Computed values

We ran r2SCAN on the S_As–Si_Ga pair in zincblende gallium(III) arsenide (space group F-43m, no. 216) (q = 0) (remark: such values missed their lab check; one k-point can split like atoms by about 0.3 eV) and found that its As 3d binding-energy shift from the defect-free crystal in the initial-state approximation (average of 3 atoms 3.4 Å from the defect center) is 0.03 eV, its As 3d binding-energy shift from the defect-free crystal in the initial-state approximation (average of 2 atoms 4.0 Å from the defect center) is 0.09 eV and its As 3d binding-energy shift from the defect-free crystal in the initial-state approximation (average of 3 atoms 4.8 Å from the defect center) is -0.03 eV.